amorphous SiO2 with an areal fluorine density of 4.1 atoms/nm², etch step (*O)3SiF + HF(g) + NH3(g) → (*O)2SiF2 + *OH + NH3(g) (HF breaking the Si-O back bond, with NH3 as the proton's relay), attack on the 1.64 Å bond of the Si with pre-reaction bonds to F (1.56 Å) and O (1.61, 1.62, 1.64 Å), in a cell of 1.45 nm² by transition-state theory on HSE06-D3(BJ)//r2SCAN+rVV10 with a ωB97M-V cluster correction (remark: r2SCAN+rVV10 missed its lab check on barriers; one patch of a glass that a learned potential made; one site of one small amorphous model; the surface is metastable, as it has a lower form) -> log10 k (k in s⁻¹, reaction from the adsorbed state, 25 °C) 6.8, log10 k (k in s⁻¹, reaction from the adsorbed state, 250 °C) 9.5, log10 k (k in s⁻¹, reaction from the adsorbed state, 600 °C) 11.0